First-principles data

[PBEsol] orthorhombic ScCuBe₄ intermetallic in Cmmm, (201) slab: surface energy σ = 2.26 J m-2
[r2SCAN] tetragonal LiBa₂GaP₂Se in I4̄m2, (105) slab (remark: may be polar): surface energy σ = 0.56 J m-2